DFT results

Zr2Ni2Rh4B (I4/mmm)
functional: r2SCAN
plasma frequency: 3.19 eV
rms Fermi velocity: 3.06 ×10⁵ m/s
resistivity times mean free path: 17.9 ×10⁻¹⁶ Ω m²
lowest plasma frequency: 2.76 eV
highest plasma frequency: 3.38 eV
resistivity times mean free path along best axis: 16.0 ×10⁻¹⁶ Ω m²

MgAg12Al3 (P4/mmm)
functional: r2SCAN
plasma frequency: 7.60 eV
rms Fermi velocity: 11.4 ×10⁵ m/s
resistivity times mean free path: 10.1 ×10⁻¹⁶ Ω m²
lowest plasma frequency: 7.36 eV
highest plasma frequency: 7.72 eV
resistivity times mean free path along best axis: 9.68 ×10⁻¹⁶ Ω m²